Simulation summary

Within HSE, O on As's site with added H near the interface of Al2O3 on As-terminated In0.5Ga0.5As(001) (4.4 Å into the In0.5Ga0.5As from interface 1, the upper As-terminated (001) face of In0.5Ga0.5As against Al2O3) (remark: one site in one model; its depth differs with its charge; this method missed its lab check) is found to have a transition level above valence band of In0.5Ga0.5As (+2/0) of 0.26 eV.